crystal; case; theory; remark; reaction energy with each species adsorbed separately [eV]
elementary step CH₃CH(CH₂)NCHCNC(CH₂)CH₃* → CH₃C(CH₂)NCCHN* + CH₃CHCH₂* on Ni-terminated δ-phase Ni₂Si(100) (b < a < c setting); -; r2SCAN+rVV10//rev-vdW-DF2; not checked against measurements; -0.41
cleavage of surface-bound acetylacetonate into adsorbed CH₃C(O)CHC(CH₂)O and one hydrogen adatom on the (211) face of Rh; acac: acetylacetonate; optB88-vdW//rev-vdW-DF2; not checked against measurements; -0.15
the reaction Ti(NH3)Br2* → Ti(HBr)(NH2)Br* on N/Ti-terminated TiN(100); -; rev-vdW-DF2; this method puts whole depositions too far uphill; 1.38
SiF₂I₂(a) → SiF₂I(a) + I(a) on CoSi(100)-Co/Si; -; r2SCAN+rVV10//rev-vdW-DF2; "not checked against measurements; the slab's lower magnetic state isn't used"; -1.58